With r2SCAN meta-GGA, we obtain for monoclinic Au₂PdV in P2₁/m, No. 11 a states at Fermi level with spin-orbit coupling of 0.51 per eV per atom.
With r2SCAN meta-GGA, we obtain for hexagonal SnZnLa in P6₃/mmc, No. 194 a states at Fermi level with spin-orbit coupling of 0.15 per eV per atom.
With r2SCAN+rVV10, we obtain for tetragonal ZnLa₅Te₄ in I4/m, No. 87 a states at Fermi level with spin-orbit coupling of 0.49 per eV per atom.
Calculations on monoclinic Ir₂NiY₂ in C2/c, No. 15 with r2SCAN meta-GGA yield a states at Fermi level with spin-orbit coupling of 0.65 per eV per atom and a cohesive energy with spin-orbit coupling of 5.77 eV/atom.
With r2SCAN meta-GGA, we obtain for orthorhombic GaInAuZr in Pmmm, No. 47 a states at Fermi level with spin-orbit coupling of 0.32 per eV per atom.
Calculations on cubic Ir₇Si in Fm-3m, No. 225 with r2SCAN meta-GGA yield a states at Fermi level with spin-orbit coupling of 0.59 per eV per atom and a cohesive energy with spin-orbit coupling of 6.28 eV/atom.
With r2SCAN+rVV10, we obtain for tetragonal La₅SbTe₄ in I4/mmm, No. 139 a states at Fermi level with spin-orbit coupling of 0.62 per eV per atom.
With r2SCAN+rVV10, we obtain for monoclinic PtTa₂Se₆ in C2/m, No. 12 a states at Fermi level with spin-orbit coupling of 0.33 per eV per atom.